Cr2Se2IBr (No. 156) (transition: either) was studied in HSE06 fit to orders, Monte Carlo, where its critical temperature of a spin model fitted to magnetic configurations computed with the HSE06 hybrid functional equals 296 K.
CrSeI (Pmmn) (transition: either) was studied in HSE06 fit to orders, Monte Carlo, where its critical temperature of a spin model fitted to magnetic configurations computed with the HSE06 hybrid functional equals 173 K.